Calculated properties

Task: estimate the rev-vdW-DF2 result for Al(N(CH3)2)3 adsorbed on Al-terminated RuAl(100) precovered with 16.1 O per nm² (1.61 nm² of surface per periodic cell) (remark: this method missed its lab check on clean surfaces; the surface itself rearranges; the layer rearranges into a lower form than its reference; may include a further rebuilding of the surface).
Answer: adsorption energy (negative if bound) -3.35 eV and change in adsorption energy from the clean surface (positive if weaker) -0.39 eV

Q: What does optB88-vdW on rev-vdW-DF2 geometries give for an ordered monolayer of the thiol C8H18S (R-SH → RS* + ½ H2, R = octyl) on bare Cu(110) (remark: this kind of calculation missed its lab check; without the metal adatoms that real thiolates bind)?
A: The packing density with the lowest energy per molecule (out of 3.72, 4.46 and 5.58) is 5.58 molecules/nm².

Q: What does r²SCAN give for a Zn atom (bonded to 4 O; 3.95 Å from the defect) at an O vacancy holding two H (charge +2; as one H on metal and a hydroxyl; the missing O was bonded to 1 Ga and 3 Zn; nearest metals Ga at 1.7 Å, Zn at 2.1 Å, Zn at 2.1 Å, Zn at 2.3 Å and Zn at 3.4 Å) in amorphous Ga-Zn oxide (Ga:Zn = 1:5) (remark: not checked against measurements; a learned potential made the glass; without the cell's charged background, about 0.2 eV higher per unit of positive charge; with the core hole its sign may differ)?
A: The initial-state Zn 1s binding-energy shift (relative to its element's mean in the defect-free film) is 0.08 eV and the initial-state Zn 1s binding-energy shift (relative to the same atom without the defect) is 0.39 eV.

Task: estimate the r2SCAN+rVV10 result for one V adatom on unpassivated Si(100) with buckled Si–Si dimers in a p(2×2) arrangement (remark: this method missed its lab check on barriers; a lower route may have been missed; the adatom is metastable, as it's lower once it enters or rearranges the surface; it lies within the top layers, so is no ordinary adatom; assumes that the spin changes freely along the path; functionals disagree on its spin).
Answer: hopping diffusion barrier in the easiest direction 1.023 eV

Task: estimate the r2SCAN+rVV10 result for Mg-Ti co-doped wurtzite GaN with 8.33% Mg and 8.33% Ti on the cation sites (biaxially strained (0%) (0001) film, single Ga₄₀Mg₄Ti₄N₄₈ SQS, coherent polarization reversal through the layered hexagonal phase) (remark: this method missed its lab check; real films switch at far lower fields).
Answer: intrinsic coercive field from the path's steepest slope (forward) 36.0 MV/cm and intrinsic coercive field from the path's steepest slope (backward) 34.6 MV/cm

Task: estimate the LAK on r2SCAN geometries result for sulfur-doped P6₃mc ZnO with 1.39% substitution on the oxygen sublattice (5.9×10²⁰ dopant atoms/cm³) (periodic neutral impurities, r2SCAN lattice of the undoped host, spin-orbit coupling neglected) (remark: the same calculation in HSE06 missed its lab check).
Answer: computed change in the band gap on doping (between the host-like band edges) 0.029 eV

Q: What does r2SCAN with semicore states give for an In atom (bonded to 7 O at 2.10 to 2.39 Å) in a-InGaZnO (In:Ga:Zn = 3:2:1) (melt-quench model no. 6, without defects) (remark: such values missed their lab check, which had only other elements; a learned potential made the glass)?
A: The quadrupole coupling C_Q of ¹¹⁵In is 206 MHz.

Q: What does rev-vdW-DF2 on r2SCAN+rVV10 geometries give for one He atom in amorphous As₂Se₃ network (most stable location in one simulation box, center-to-nearest-atom distance in undisturbed glass: 2.81 Å, shortest contact: He···Se 3.12 Å) (remark: not checked against measurements; a learned potential made the glass)?
A: The solution energy (from the free gas, negative if bound) is 0.05 eV.

Q: What does DD-r2SCAN give for Tc_Si in alpha-quartz silica (P3₂21, #154) (total magnetic moment 3 μB for q = -2 and 4 μB for q = -3, metastable configuration at q = -2) (remark: an unsure charge correction; such barriers missed their lab check, and real ones can be far lower)?
A: The classical capture barrier from the configuration-coordinate curves (electron capture at charge -2) is 0.01 eV and the Marcus capture barrier (electron capture at charge -2) is 0.01 eV.

Q: What does HISS give for a Si vacancy near the interface of SiO₂ on the polar faces of 4H-SiC (model 4) (C-coordinated site (CN = 4) in 4H-SiC, d = 6.4 Å from interface 2, (0001̄) C face in contact with SiO₂) (remark: one site in one model; one charge is only metastable; the same calculation in HSE06 missed its lab check)?
A: The transition level above valence band of 4H-SiC (-3/-4) is 3.75 eV.

Q: What does r²SCAN give for the Sc impurity in a Σ7 [1̄11](321) symmetric tilt boundary of BCC Mo (substitutional at Mo site, 1.08 solute atoms/nm²)?
A: The shortest Sc-Mo distance is 2.79 Å, the Bader charge of the Sc solute is 1.46 e and the expansion normal to the boundary, relative to the clean one is 0.02 Å.

Task: estimate the r²SCAN result for a Ga atom (bonded to 4 O; 3.11 Å from the defect) at interstitial H (charge -1; as a hydroxyl; nearest metals Ga at 2.3 Å, Zn at 2.4 Å, Ga at 2.6 Å, Ga at 3.1 Å and Zn at 3.2 Å) in amorphous gallium zinc oxide with an atomic Ga:Zn ratio of 5:1 (remark: not checked against measurements; a learned potential made the glass; metals trap two of the electrons; without the cell's charged background, about 0.2 eV higher per unit of positive charge; with the core hole its sign may differ).
Answer: initial-state Ga 1s binding-energy shift (relative to its element's mean in the defect-free film) 0.07 eV and initial-state Ga 1s binding-energy shift (relative to the same atom without the defect) 0.07 eV

Q: What does r2SCAN with semicore states give for an O atom (bonded to 4 Zn at 1.94 to 2.06 Å) in amorphous In-Zn oxide (In:Zn = 1:5) (defect-free, quenched sample 5) (remark: such values missed their lab check; a learned potential made the glass)?
A: The quadrupole coupling C_Q of ¹⁷O is -3.14 MHz.

Task: estimate the HSE06 on r2SCAN geometries result for an H atom (neighbours Zn at 1.75 Å (which has 3 O), In at 1.91 Å (5 O); nearest O at 2.40 and 2.52 Å) at an O vacancy holding two H (charge 0; as two H on metals; the missing O was bonded to 1 Ga and 3 Zn; nearest metals Ga at 1.6 Å, Zn at 2.1 Å, Zn at 2.2 Å, Zn at 2.7 Å and Zn at 3.4 Å) in a-InGaZnO (In:Ga:Zn = 1:3:6) (remark: such values missed their lab check, which had only other elements; a learned potential made the glass; the sign means little, as η is near 1).
Answer: quadrupole coupling C_Q of ²H 0.033 MHz and field-gradient asymmetry η 0.97

Q: What does LAK on r2SCAN geometries give for an H atom (neighbours Ga at 1.64 Å (which has 3 O), Ga at 1.84 Å (3 O); nearest O at 2.65 and 2.74 Å) at an O vacancy holding one H (charge 0; as H on metal; the missing O was bonded to 2 Ga and 1 Zn; nearest metals Ga at 1.8 Å, Ga at 1.8 Å, In at 3.0 Å, Zn at 3.1 Å and Zn at 4.0 Å) in low-density amorphous structure of InGaZnO₄ at 5.24 grams per cubic centimetre (remark: a learned potential made the glass; this form is never the stable one in HSE06)?
A: The net s spin on the atom (in its PAW sphere) is 0.008 electrons.

Q: What does DD-PBE0 on r2SCAN geometries give for an extra Ir atom in amorphous AlN (mean over cells' lowest sites) (remark: not checked against measurements; a learned potential made the glass)?
A: The transition level above valence band (+1/0) is 1.74 eV and the transition level above valence band (0/-1) is 2.28 eV.